First-principles data

r2SCAN predicts that an In atom (bonded to 6 O; 3.55 Å from the defect) at an O vacancy holding one H (charge +1; as H on metal; the missing O was bonded to 2 In and 1 Ga; nearest metals In at 1.8 Å, In at 2.0 Å, Ga at 2.8 Å, In at 3.6 Å and Ga at 3.7 Å) in a-In-Ga-O (cation ratio In:Ga = 1:1) (remark: not checked against measurements; a learned potential made the glass; includes a lasting rearrangement of the glass; without the cell's charged background, about 0.2 eV higher per unit of positive charge; with the core hole its sign may differ) has an initial-state In 1s binding energy relative to the average for indium in the defect-free film of -0.10 eV and an initial-state In 1s core-level binding energy shift relative to the same atom in the defect-free structure of -0.02 eV.
CCSD(T)//ωB97X-D3(BJ) gives gaseous AlHFCl (name: chlorofluorohydridoaluminium) a vertical ionization energy of 12.32 eV and an adiabatic ionisation energy of 11.53 eV.
DD-RSH-CAM predicts that Fe on Ga's site in beta-Ga2O3 in C2/m (on the 4i site with 6 O neighbours at a mean 2.00 Å) (remark: a further charge may be stable; this method missed its lab check) has a lowest charge state that is stable of -1 e.
ωB97M-V//ωB97X-D3(BJ) predicts that the homogeneous gas reaction in which SiH$_{2}$Cl$_{2}$ and Al(C$_{2}$H$_{5}$)$_{3}$ swap ligands to yield SiHCl$_{2}$CH$_{2}$CH$_{3}$ and AlH(C$_{2}$H$_{5}$)$_{2}$ (remark: not checked against measurements) has a ΔH‡ (298 K, singlet path, vs. separated reactants) of 54.6 kJ mol⁻¹.